DFT results

HSE06 gives InS (Pnma) a calculated Eg (direct) of 2.42 eV. When InS (β, orthorhombic) is measured, the smallest direct gap is 2.58 eV.

HSE06 gives Al9Bi2Sb9 (R3m) a calculated Eg (direct) of 1.26 eV.

HSE06 predicts that CuAl2GeSiAs5 (C2) has a calculated Eg (direct) of 1.35 eV, a ρ_calc of 4.48 g/cm^3 and a signed distance to the hull of all other phases (positive above) of 15 meV atom⁻¹.

HSE06 predicts that BaLa2O4 (Fd-3m) has a calculated Eg (direct) of 4.84 eV and a bandgap calculated with spin–orbit coupling (SOC) of 4.80 eV.